{"compound": "Ga4SnSb2Te", "space_group": "I-4", "system": "elements: metals", "method": "r2SCAN+rVV10", "lowest formation energy of an A_B + B_A antisite defect pair [eV]": 0.06}
{"compound": "CrSi2-type TaGe2", "method": "r2SCAN", "lowest formation energy of an A_B + B_A antisite defect pair [eV]": 3.87}
{"compound": "Cu2SnSe2S", "space_group": "Cmc21", "method": "r2SCAN+rVV10", "lowest formation energy of an A_B + B_A antisite defect pair [eV]": 1.09}
{"compound": "D019 Fe3Ge", "space_group": "P63/mmc", "method": "r2SCAN", "lowest formation energy of an A_B + B_A antisite defect pair [eV]": 1.65}
{"compound": "Zr3Al2N", "space_group": "P4132", "method": "r2SCAN", "lowest formation energy of an A_B + B_A antisite defect pair [eV]": 2.86}
{"compound": "Mn8Co", "space_group": "I4/mmm", "method": "r2SCAN", "lowest formation energy of an A_B + B_A antisite defect pair [eV]": -0.02}
{"compound": "chalcopyrite ZnSiAs2", "space_group": "I-42d", "method": "r2SCAN", "lowest formation energy of an A_B + B_A antisite defect pair [eV]": 1.16}
{"compound": "RbInTe2", "space_group": "I4/mcm", "method": "r2SCAN+rVV10", "lowest formation energy of an A_B + B_A antisite defect pair [eV]": 3.21}
{"compound": "pyrochlore La2Ti2O7", "space_group": "Fd-3m", "system": "elements: metals", "method": "r2SCAN", "lowest formation energy of an A_B + B_A antisite defect pair [eV]": 1.86}
{"compound": "CaAl2Ge2", "space_group": "P-3m1", "method": "r2SCAN", "lowest formation energy of an A_B + B_A antisite defect pair [eV]": 2.30}
{"compound": "ZnIn2GeN4", "space_group": "I-42m", "method": "r2SCAN", "lowest formation energy of an A_B + B_A antisite defect pair [eV]": 0.20}
{"compound": "V2MnCo3Ga2", "space_group": "Pn-3m", "method": "r2SCAN", "lowest formation energy of an A_B + B_A antisite defect pair [eV]": 0.01}
{"compound": "ZnBeO2", "space_group": "I-42d", "method": "HSE06", "lowest formation energy of an A_B + B_A antisite defect pair [eV]": 0.97}
{"compound": "SnIrSe", "space_group": "P21/c", "method": "r2SCAN", "lowest formation energy of an A_B + B_A antisite defect pair [eV]": 4.68}
{"compound": "MnBe2", "space_group": "P63/mmc", "method": "r2SCAN", "lowest formation energy of an A_B + B_A antisite defect pair [eV]": 2.31}
{"compound": "Ni3Al15Ge4", "space_group": "Im-3m", "method": "r2SCAN", "lowest formation energy of an A_B + B_A antisite defect pair [eV]": 0.58}
{"compound": "La3Mg2Pd3In", "space_group": "Amm2", "method": "r2SCAN", "lowest formation energy of an A_B + B_A antisite defect pair [eV]": -0.13}
{"compound": "Na2MgGeTe4", "space_group": "I-42m", "method": "r2SCAN", "lowest formation energy of an A_B + B_A antisite defect pair [eV]": 0.66}
{"compound": "Na2ZnSnS4", "space_group": "Pmn21", "method": "HSE06", "lowest formation energy of an A_B + B_A antisite defect pair [eV]": 0.76}
{"compound": "Ga8As7P", "space_group": "F-43m", "method": "HSE06", "lowest formation energy of an A_B + B_A antisite defect pair [eV]": 2.67}
{"compound": "V4Mo3Al", "space_group": "P4/mmm", "method": "r2SCAN", "lowest formation energy of an A_B + B_A antisite defect pair [eV]": -0.64}
{"compound": "A15 Cr3Si", "system": "elements: metals", "method": "PBEsol", "lowest formation energy of an A_B + B_A antisite defect pair [eV]": 2.59}
{"compound": "Fe2Mo3O12", "space_group": "Pbcn", "method": "r2SCAN+U", "lowest formation energy of an A_B + B_A antisite defect pair [eV]": 3.25}
{"compound": "L12 ScAl3", "method": "r2SCAN", "lowest formation energy of an A_B + B_A antisite defect pair [eV]": 3.08}
{"compound": "Fe7Ga", "space_group": "P4/mmm", "system": "elements: metals", "method": "r2SCAN", "lowest formation energy of an A_B + B_A antisite defect pair [eV]": -0.09}
{"compound": "La3Au3Sb4", "space_group": "I-43d", "method": "r2SCAN", "lowest formation energy of an A_B + B_A antisite defect pair [eV]": 3.69}
{"compound": "RbLiS", "space_group": "P4/nmm", "method": "r2SCAN+rVV10", "lowest formation energy of an A_B + B_A antisite defect pair [eV]": 2.57}